First-principles data

formula; symmetry; case; method; remark; result
C; Fd-3m; Nb on C's site, charge +1, Nb relaxed off the site; DFT-r2SCAN; -; "smallest eigenvalue of the on-site force-constant matrix of Nb 32.5 eV/Å²; on-site force constant of Nb along the intermediate principal axis 68.9 eV/Å²; largest eigenvalue of the on-site force-constant matrix of Nb 68.9 eV/Å²"
GaN; -; point defect Nb_Ga, q = +2; DFT-r2SCAN; -; "smallest eigenvalue of the on-site force-constant matrix of Nb 31.7 eV/Å²; on-site force constant of Nb along the intermediate principal axis 35.8 eV/Å²; largest eigenvalue of the on-site force-constant matrix of Nb 35.8 eV/Å²"
InP; -; point defect Nb_In, neutral defect with 2 unpaired electrons; DFT-PBEsol; from a small supercell, whose images affect the defect strongly; onsite force constant Φii of the niobium atom along any direction 14.1 eV/Å²
GaInO4Zn; R3m; point defect Nb_Ga, modeled as ordered, charge state q = +2; DFT-PBEsol; its small supercell probably lowers the symmetry; "smallest eigenvalue of the on-site force-constant matrix of Nb 27.4 eV/Å²; on-site force constant of Nb along the intermediate principal axis 40.4 eV/Å²; largest eigenvalue of the on-site force-constant matrix of Nb 40.5 eV/Å²"
Si; -; point defect Nb_Si, net charge: -1, number of unpaired electrons: 2; DFT-r2SCAN; -; onsite force constant Φii of the niobium atom along any direction 13.7 eV/Å²